Simulation summary

AuPd₉Mg₄P₄ (space group Cm), distant pair | r2SCAN+D3(BJ)-ATM+SOC | density of states within about 0.4 eV of the Fermi energy 0.237 states/eV per atom
Ag₂Au (space group I4/mmm) | DFT-HSE06 | density of states within about 0.4 eV of the Fermi energy 0.246 states/eV per atom
RhCo5Ni2 (space group Pmmn) | DFT-r2SCAN | density of states within about 0.4 eV of the Fermi energy 0.710 states/eV per atom | near-EF spin polarization -63.74 % | largest on-site spin moment 1.963 μB
NiAu3 (space group C2/m), Zn substituting for Ni, 1 in 8 | DFT-HSE06 | density of states within about 0.4 eV of the Fermi energy 0.321 states/eV per atom
Ta₃SrO₆ (space group R3m) | DFT-r2SCAN | density of states within about 0.4 eV of the Fermi energy 0.388 states/eV per atom
NiCoY₂B₂N₂ (space group P4̄m2) | HSE12s | density of states within about 0.4 eV of the Fermi energy 0.273 states/eV per atom
TiInNi2O6 (space group R3) | WC | density of states within about 0.4 eV of the Fermi energy 0.274 states/eV per atom | near-EF spin polarization 55.94 % | largest on-site spin moment 1.173 μB
B2 nickel monoaluminide, hafnium substitutional on aluminum, Hf doping level: 3.12% | DFT-HSE06 | density of states within about 0.4 eV of the Fermi energy 0.291 states/eV per atom